## Mn3Ir, (0001) film, about 8 Å thick, with Mg for the outermost Mn
PW91 results
DOS near EF (about ±0.2 eV): 0.908 states/eV per atom